First-principles data

Task: estimate the hybrid DFT (HSE06) result for a Sn_Al center in InAl7N8 (#8) (atomically ordered alloy, substitution at the 2a Wyckoff site, 4 neighbouring N atoms, average site–N distance 1.91 Å, atoms exchanged with the pure elements) (remark: a lower state may be missing; not checked against measurements).
Answer: formation energy with the Fermi level at midgap 3.62 eV, favoured charge state with the Fermi energy at the middle of the band gap 1 e, defect formation energy ΔH_D,q (q = +1, E_F = E_V) 1.35 eV and defect formation energy ΔH_D,q (q = -1, E_F = E_V) 9.41 eV

Q: What does r2SCAN + Landauer transport give for B at the Σ11 (113)[1-10] symmetric tilt grain boundary in fcc Cu (interstitial, 1.18 solute atoms per nm²) (remark: this method missed its lab check on pure metals' clean boundaries; may not be converged)?
A: The increase in resistance-area product over the clean boundary is 0.0851 fΩ m², the resistance–area product (RA) is 0.150 fΩ m², the mean reflection coefficient for electrons is 14.5 % and the Landauer conductance divided by cross-sectional area is 0.9691 ×10¹⁵ S/m².